Computed values

Ca3ScO3N (space group P4/mmm) by r2SCAN → theoretical density 3.60 g/cm³, ΔE vs. competing phases 86 meV per atom, E_coh 5.82 eV per atom
calcium ruthenium phosphide (CaRu2P2) (space group I4/mmm, no. 139) by PBEsol → theoretical density 6.45 g/cm³, Fermi-level density of states 0.28 per eV per atom